1. α-quartz SiO₂, (0001) face, film 7.3 angstroms in thickness: DFT-r2SCAN surface energy 2.6 J/m²; vs expt.: SiO2 (quartz, P3121): mean surface energy = 0.78 J/m² (powder)
2. SnC (No. 225), (001) face, film 4.7 angstroms in thickness: PBE+SOC (remark: doubtful: it includes the strain energy of another functional's geometry) surface energy 0.7 J/m²
3. RuCoGaAl (No. 99), (110) face, film 8.4 angstroms in thickness: RPBE (remark: doubtful: it includes the strain energy of another functional's geometry) surface energy 1.7 J/m²
4. AlNbN₂ (No. 166), (112̄0) face, film 8.7 angstroms in thickness: r2SCAN+rVV10 (remark: doubtful: it includes the strain energy of another functional's geometry) surface energy 3.0 J/m²
5. ZrWTi₂C₄ (No. 166), (112̄0) face, film 6.2 angstroms in thickness: PET-OMat-S (machine-learned potential) surface energy 2.9 J/m²
6. ZnAuGe2 (Pmn21), (100) surface, 8.0 Å film: DFT-PBE surface energy 0.4 J/m²
7. CdSnP₂ (No. 156), (112̄0) face, film 4.1 angstroms in thickness: WC (remark: doubtful: it includes the strain energy of another functional's geometry) surface energy 0.5 J/m²
8. Fe₂CoAl (No. 123), (110) face, film 7.7 angstroms in thickness: BLYP (remark: doubtful: it includes the strain energy of another functional's geometry) surface energy 1.5 J/m²
9. HfGeO₄ (No. 65), (100) face, film 6.5 angstroms in thickness: DFT-PBEsol surface energy 0.8 J/m²
10. rock-salt NiH, (001) face, film 7.3 angstroms in thickness: DFT (LDA) (remark: doubtful: it includes the strain energy of another functional's geometry) surface energy 1.7 J/m²
11. ordered Cd₀.₂Zn₀.₈S₀.₂Se₀.₈ (No. 44), (100) face, film 8.0 angstroms in thickness: PET-MAD-S 1.6+D3(BJ) (machine-learned potential) surface energy 0.6 J/m²
12. NiPt (No. 166), (112̄0) face, film 5.3 angstroms in thickness: MEAM (force field) surface energy 2.1 J/m²
13. Pd6Ge2Si (P-62m), (10-10) surface, 5.8 Å film: DFT-PBE surface energy 1.2 J/m²
14. InGaAlP₃ (No. 44), (010) face, film 8.0 angstroms in thickness: SevenNet-l3i5 (machine-learned potential) surface energy 0.7 J/m²
15. LaCuSb₂ (No. 129), (100) face, film 6.5 angstroms in thickness: PET-MAD-S 1.6 (machine-learned potential) surface energy 0.8 J/m²
16. SnGe2Se2Te (P3m1), (11-20) surface, 8.3 Å film: PET-OMAD-S (machine-learned potential) surface energy 0.3 J/m²